Computed values

With DFT-HSE06, we obtain for N on C's site next to O on C's site in C [Fd-3m] (charge 0, spin 1/2, about Cs symmetry, nucleus: C with 4 C at 1.53 to 1.55 Å, 2.33 Å from the atom with the most spin) a principal ¹³C hyperfine coupling constant of smallest magnitude of 26.4 MHz, a ¹³C hyperfine tensor eigenvalue with the second-largest absolute value of 26.9 MHz, a ¹³C hyperfine principal value Azz (largest in magnitude) of 35.7 MHz and a part of the ¹³C hyperfine constant a_iso due to core-electron spin polarization of -2.23 MHz. Calculations on a B substitutional on C adjacent to a P substitutional on C (B_{C}–P_{C}) in 4H-SiC [P6₃mc, No. 186] (4H polytype, charge +1, spin 1/2, on the quasi-cubic site of C and the quasi-cubic site of C, about C1 symmetry, nucleus: C with 4 Si at 1.85 to 1.90 Å, 3.1 Å from the atom with the most spin) with DFT-HSE06 yield a principal ¹³C hyperfine coupling constant of smallest magnitude of 1.47 MHz, a ¹³C hyperfine tensor eigenvalue with the second-largest absolute value of 1.66 MHz, a ¹³C hyperfine principal value Azz (largest in magnitude) of 13.7 MHz and a part of the ¹³C hyperfine constant a_iso due to core-electron spin polarization of -4.49 MHz.